First-principles data

At the rev-vdW-DF2 level, HfRe2S3Se2Te (space group No. 8) ((001) biaxial strain, ε = -1.6%) (remark: doubtful) shows a hole mass (harmonic mean over directions) of 1.625 m_e.
According to DFT-PBEsol, CrO (space group No. 131) ((001) biaxial strain, ε = -0.8%) (remark: doubtful) has a hole mass (harmonic mean over directions) of 6.290 m_e.
At the DFT-PBEsol level, ordered Ba2.5Sr0.5Ti2O7 (space group No. 38) (under 4.5 GPa) (remark: doubtful) shows a hole mass (harmonic mean over directions) of 1.217 m_e.
At the DFT-r2SCAN level, BaAl2O4 (space group P6322) (-1.2% uniaxial strain along [0001]) (remark: doubtful) shows a hole mass (harmonic mean over directions) of 2.880 m_e.
At the DFT-HSE06 level, Cl6KV (space group No. 216) (+2% uniaxial deformation along [111], cell otherwise fixed) (remark: doubtful) shows a hole mass (harmonic mean over directions) of 1.964 m_e.
According to DFT-r2SCAN, Br2I2Na2Zn (space group No. 1) (remark: doubtful) has a hole mass (harmonic mean over directions) of 1.585 m_e.
According to WC, H6Mg2Ru (space group No. 225) (remark: doubtful) has a hole mass (harmonic mean over directions) of 7.998 m_e.
At the DFT-r2SCAN level, AlBiHRb (space group No. 160) (remark: doubtful) shows a hole mass (harmonic mean over directions) of 0.150 m_e.
At the rVV10 level, C4Br4S3 (space group P-1) (+0.75% biaxial strain in the (010) plane) (remark: doubtful) shows a hole mass (harmonic mean over directions) of 2.545 m_e.
At the DFT (LDA) level, C16H12Te2 (space group No. 14) shows a hole mass (harmonic mean over directions) of 3.545 m_e.
At the DFT-r2SCAN level, orthorhombic BaCu2Se2 ((001) biaxial strain, ε = +1.2%) shows a hole mass (harmonic mean over directions) of 0.441 m_e, an energy relative to the unstrained cell of 2.038 meV/atom and a mean in-plane stress, positive in tension of 1.202 GPa.
At the DFT-PBEsol level, ordered Mg0.5Hg0.5Te (space group No. 39) shows a hole mass (harmonic mean over directions) of 0.194 m_e and an energy relative to the I-42d order of -1.308 meV/atom.